First-principles data

- monoclinic K$_2$NaTlBr$_4$ (space group P2/m): r2SCAN+rVV10 avg. Bader vol. (K) 21.8 Å^3, avg. Bader vol. (Na) 10.7 Å^3, avg. Bader vol. (Tl) 31.9 Å^3, avg. Bader vol. (Br) 44.8 Å^3
- tetragonal SrFePdP (space group P4/nmm): r2SCAN T$_{ord}$ (mean field) 487 K, asymptotic Curie temperature -1270 K, energy span of the magnon dispersion 365 meV, fastest spin-wave speed 110 km s⁻¹
- rhombohedral SrCa$_2$YAu$_4$ (space group R$\bar{3}$m): r2SCAN wavelength of the reflectance dip 500 nm, reflectance at the dip minimum 26 %
- CoGa2TeO8 (space group Cmmm): r2SCAN+U shifted to the HSE06 gap computed absorption onset relative to the band gap 0.20 eV, threshold energy for direct absorption of 10 per micrometer 2.82 eV, direct contribution to the absorption coefficient at 589 nm 0.00 per μm, photovoltaic efficiency limit of a 0.5 μm film from direct optical transitions 10.4 %
- cubic Rb$_2$NaCmBr$_6$ (space group Fm$\bar{3}$m): r2SCAN+rVV10 DOS effective mass m$_d$* of the conduction band 16 m0, N$_C$ (300 K) 1.7e+21 cm⁻³, gap to the next-higher conduction band in the same spin channel 0.13 eV, separation between the spin-up and spin-down conduction band minima 0.86 eV, effective mass of holes 2.6 m0, hole density-of-states effective mass 4.7 m0
- tetragonal LaYAu$_4$ (space group P4/mmm): r2SCAN plasma energy ħω_p 4.73 eV, Fermi velocity v$_F$ (rms) 6.47 ×10⁵ m/s, ρλ 14.9 ×10⁻¹⁶ Ω m², minimum plasma frequency 4.49 eV, plasma frequency along the direction where it is highest 5.17 eV, ρλ product along the best axis 13.1 ×10⁻¹⁶ Ω m²
- orthorhombic TaNbNi$_4$Ir$_2$ (space group Amm2): r2SCAN reflectance (λ = 450 nm) 59 %, reflectance (λ = 550 nm) 60 %, reflectance (λ = 633 nm) 58 %, reflectance (λ = 650 nm) 58 %
- Y2AgGe3 (space group Fmmm): r2SCAN L* value 78, CIELAB a* -3, yellowness (b*) 2, C*$_{ab}$ 3
- hexagonal ZrCuAu (space group P$\bar{6}$m2): r2SCAN average Bader charge of Zr 1.48 e, average Bader charge of Cu -0.31 e, average Bader charge of Au -1.18 e
- monoclinic Rb$_2$CuPuBr$_6$ (space group C2/m): r2SCAN+rVV10 VB1–VB2 splitting in the spin channel of the VBM 0.21 eV
- Ce6Am4O19 (space group Cm): r2SCAN formation enthalpy -3.5 eV per atom
- La2MgN (space group Imma): r2SCAN+rVV10 plasma energy ħω_p 2.64 eV, Fermi velocity v$_F$ (rms) 2.97 ×10⁵ m/s, ρλ 23.4 ×10⁻¹⁶ Ω m², minimum plasma frequency 2.24 eV, plasma frequency along the direction where it is highest 3.06 eV, ρλ product along the best axis 18.3 ×10⁻¹⁶ Ω m²